First-principles data

BaPd2Au in R-3m; PET-OMat-S (machine-learned potential); stiffness matrix element C44: 5.88 GPa; Poisson's ratio νH in the Hill approximation: 0.319
tetragonal SrCa₃Zn₂ in No. 99; PET-MAD-S 1.6 (machine-learned potential); stiffness matrix element C44: 17.20 GPa; Poisson's ratio νH in the Hill approximation: 0.206; aggregate compressional wave velocity VP: 3.966 km/s; isotropic aggregate VS: 2.413 km/s; θD^el: 250.0 K